## Na6Si2O7 (C2/m, no. 12)
PBEsol results
average volume per atom: 14 Å3/atom

## Rh5Ni2 (I4/mmm, no. 139)
v2-sregTM results
theoretical VBM–CBM gap: 0.0 eV

## Nb8Tl (I4/mmm, no. 139)
PET-OMAD-S (machine-learned potential) results
bulk modulus B: 145 GPa

## Li2HgGeS3Se (P1), P1 order with 67% unlike pairs
PBEsol results
average volume per atom: 22 Å3/atom